Computed values

ZnCsSb in P-6m2; rMGGAC; average electron effective mass: 0.77 m_e
ZnNaP in P6_3/mmc; TASK; average electron effective mass: 0.56 m_e